Relaxed structures from a DFT study of gaseous YH(NEtMe)2; name: bis(ethylmethylamido)hydridoyttrium

They can include metastable forms and fragments. An ion may have rearranged or come apart. Learned potentials proposed many of the starting structures.

The neutral form of YH(NEtMe)2 (6 C, 17 H, 2 N and 1 Y atoms, singlet), relaxed in ωB97X-D3(BJ):
26
pbc="F F F"
Y -0.036 1.146 0.253
H -0.349 3.141 0.022
C 0.275 -1.99 1.852
C -0.019 -0.906 2.881
N -0.151 0.385 2.248
C -0.43 1.451 3.192
H 1.216 -1.775 1.315
H 0.378 -2.981 2.32
H -0.537 -2.054 1.107
H -0.944 -1.169 3.437
H 0.791 -0.891 3.641
H -0.519 2.426 2.668
H -1.382 1.298 3.741
H 0.37 1.57 3.952
C -0.728 0.826 -3.621
C 0.397 0.945 -2.589
N 0.343 -0.017 -1.495
C 0.605 -1.376 -1.914
H -0.648 1.617 -4.384
H -0.699 -0.144 -4.14
H -1.712 0.918 -3.132
H 0.353 1.976 -2.166
H 1.377 0.891 -3.11
H -0.173 -1.78 -2.59
H 1.574 -1.463 -2.448
H 0.65 -2.044 -1.041

The cation of YH(NEtMe)2 (6 C, 17 H, 2 N and 1 Y atoms, charge +1, doublet), relaxed in ωB97X-D3(BJ):
26
pbc="F F F"
Y 0.537 1.075 -0.196
H 0.094 2.954 -0.564
C 1.293 -0.957 1.914
C 0.032 -0.467 2.618
N -0.576 0.609 1.874
C -1.764 1.191 2.433
H 2.051 -0.152 1.838
H 1.781 -1.766 2.476
H 1.06 -1.372 0.915
H -0.706 -1.285 2.728
H 0.25 -0.119 3.646
H -2.101 2.044 1.83
H -2.565 0.429 2.475
H -1.582 1.519 3.473
C 1.929 0.29 -2.363
C 0.586 -0.404 -2.646
N -0.376 -0.161 -1.577
C -1.69 -0.716 -1.839
H 2.661 0.076 -3.152
H 1.848 1.399 -2.345
H 2.423 -0.078 -1.433
H 0.774 -1.487 -2.775
H 0.206 -0.026 -3.613
H -2.128 -0.309 -2.768
H -1.658 -1.817 -1.935
H -2.379 -0.472 -1.014

The anion of YH(NEtMe)2 (6 C, 17 H, 2 N and 1 Y atoms, charge -1, doublet), relaxed in ωB97X-D3(BJ):
26
pbc="F F F"
Y 1.383 1.146 0.421
H 0.958 3.168 0.289
C -0.307 -1.986 0.904
C -0.775 -0.956 1.928
N -0.043 0.278 1.824
C -0.416 1.215 2.857
H 0.762 -2.216 1.051
H -0.878 -2.927 0.994
H -0.42 -1.601 -0.121
H -1.872 -0.788 1.797
H -0.672 -1.393 2.949
H 0.148 2.163 2.75
H -1.495 1.493 2.824
H -0.215 0.833 3.883
C -1.156 1.179 -1.68
C -0.134 0.23 -2.303
N 1.066 0.162 -1.513
C 2.001 -0.803 -2.03
H -2.069 1.252 -2.293
H -1.447 0.83 -0.674
H -0.734 2.193 -1.57
H 0.082 0.56 -3.347
H -0.601 -0.78 -2.412
H 1.576 -1.834 -2.075
H 2.352 -0.562 -3.06
H 2.903 -0.854 -1.392

The neutral form of Y(NEtMe)2 (6 C, 16 H, 2 N and 1 Y atoms, doublet), relaxed in ωB97X-D3(BJ):
25
pbc="F F F"
Y 1.61 0.151 -0.591
C -0.814 -0.967 2.785
C -0.261 -1.649 1.531
N 0.966 -1.063 1.024
C 2.131 -1.383 1.831
H -0.101 -1.014 3.623
H -1.026 0.096 2.583
H -1.749 -1.448 3.117
H -1.025 -1.603 0.739
H -0.107 -2.728 1.743
H 2.312 -2.474 1.903
H 2.086 -0.982 2.862
H 3.053 -0.949 1.382
C -1.924 0.491 -1.081
C -1.141 1.36 -2.056
N 0.284 1.197 -1.877
C 1.058 1.993 -2.809
H -1.702 -0.576 -1.247
H -3.009 0.631 -1.198
H -1.663 0.737 -0.038
H -1.432 2.424 -1.918
H -1.436 1.102 -3.095
H 0.875 1.718 -3.867
H 0.865 3.081 -2.71
H 2.148 1.855 -2.636

The cation of Y(NEtMe)2 (6 C, 16 H, 2 N and 1 Y atoms, charge +1, singlet), relaxed in ωB97X-D3(BJ):
25
pbc="F F F"
Y -0.437 0.008 0.284
C -2.858 -0.339 -1.106
C -1.84 -0.761 -2.173
N -0.471 -0.658 -1.677
C 0.525 -1.03 -2.669
H -2.744 0.725 -0.8
H -2.842 -0.997 -0.209
H -3.888 -0.408 -1.482
H -1.984 -0.121 -3.064
H -2.07 -1.796 -2.487
H 1.539 -0.932 -2.248
H 0.469 -0.384 -3.564
H 0.398 -2.076 -3
C -0.244 1.008 2.906
C 1.236 0.915 2.514
N 1.399 0.403 1.157
C 2.791 0.304 0.748
H -0.749 0.017 2.918
H -0.815 1.719 2.27
H -0.367 1.393 3.928
H 1.688 1.92 2.614
H 1.751 0.264 3.245
H 3.291 1.289 0.77
H 3.36 -0.378 1.405
H 2.861 -0.084 -0.28

The anion of Y(NEtMe)2 (6 C, 16 H, 2 N and 1 Y atoms, charge -1, singlet), relaxed in ωB97X-D3(BJ):
25
pbc="F F F"
Y -1.453 -0.638 -0.593
C -2.438 3.272 0.629
C -1.618 2.502 -0.416
N -0.902 1.351 0.086
C 0.186 1.689 0.97
H -1.797 3.693 1.42
H -3.169 2.6 1.107
H -2.986 4.11 0.162
H -0.923 3.216 -0.918
H -2.313 2.162 -1.212
H 0.919 2.383 0.496
H -0.138 2.171 1.918
H 0.737 0.776 1.258
C 2.321 -2.317 -1.481
C 1.566 -1.5 -0.422
N 0.221 -1.948 -0.14
C 0.161 -3.229 0.518
H 1.754 -2.323 -2.426
H 3.321 -1.889 -1.672
H 2.461 -3.363 -1.163
H 2.181 -1.477 0.51
H 1.516 -0.451 -0.775
H 0.761 -3.252 1.456
H 0.514 -4.077 -0.109
H -0.883 -3.462 0.798

The neutral form of YH(NEtMe) (3 C, 9 H, 1 N and 1 Y atoms, doublet), relaxed in ωB97X-D3(BJ):
14
pbc="F F F"
Y 2.191 -0.752 -0.114
H 2.902 -2.049 -1.449
C 0.114 1.246 1.577
C -0.693 0.585 0.465
N 0.14 -0.302 -0.322
C -0.589 -0.956 -1.396
H 0.542 0.492 2.263
H -0.506 1.923 2.184
H 0.945 1.848 1.164
H -1.544 0.029 0.91
H -1.144 1.369 -0.178
H -1.016 -0.229 -2.114
H 0.08 -1.625 -1.971
H -1.423 -1.579 -1.017

The cation of YH(NEtMe) (3 C, 9 H, 1 N and 1 Y atoms, charge +1, singlet), relaxed in ωB97X-D3(BJ):
14
pbc="F F F"
Y 1.975 -0.476 -0.46
H 2.121 -2.126 0.516
C 0.722 0.894 1.353
C -0.454 0.537 0.422
N -0.014 -0.234 -0.743
C -1.101 -0.677 -1.602
H 1.205 0.003 1.817
H 0.372 1.484 2.211
H 1.484 1.558 0.877
H -1.187 -0.04 1.013
H -0.945 1.476 0.108
H -1.652 0.182 -2.024
H -0.708 -1.272 -2.441
H -1.817 -1.307 -1.046

The anion of YH(NEtMe) (3 C, 9 H, 1 N and 1 Y atoms, charge -1, singlet), relaxed in ωB97X-D3(BJ):
14
pbc="F F F"
Y -1.427 -1.668 1.785
H -1.335 -0.464 3.477
C 1.279 1.089 0.051
C -0.226 0.801 0.141
N -0.586 -0.605 0.08
C -0.377 -1.177 -1.235
H 1.703 0.749 -0.907
H 1.814 0.566 0.861
H 1.482 2.172 0.141
H -0.747 1.373 -0.661
H -0.597 1.218 1.098
H -0.75 -2.217 -1.263
H 0.689 -1.219 -1.541
H -0.923 -0.616 -2.027
